DFT results

We ran DFT-r2SCAN on the (211) face of Ca2SnGe2 (space group P4/mbm) and found that its surface formation energy is 0.68 J m⁻².